compound & space group & case & measured & functional & calculated band gap [eV] \\
\hline
HfZrCl8 & P2 & +0.75% biaxial strain in the (001) plane & - & HSE06@PBE & 5.23 \\
WMoN2 & P3m1 & +4.5% shear strain between [1-100] and [11-20] & - & PBEsol & 0.00 \\
LaSc2S4I & P4/mmm & -3% uniaxial strain along [100], other dimensions held & - & LDA & 0.37 \\
Mn5C2 & #15 & (001) biaxial strain, ε∥ = +3%, ε⊥ = 0 & - & PBE & 0.00 \\
BaSrTi2O6 & #160 & (0001) in-plane biaxial strain of +2% & Ba0.5Sr0.5TiO3 (alloy, Pm-3m): optical gap = 3.96 eV (film) & PBEsol+U & 2.50 \\
HfNbS4 & - & nanosheet, +2% in-plane biaxial strain & - & WC & 0.00 \\
HfNiGe & #129 & in the PdNiGe lattice & - & TPSS & 0.00 \\
SiWO5 & #6 & (001) biaxial strain, ε∥ = +1.5%, ε⊥ = 0 & - & HSE06@PBE & 4.21 \\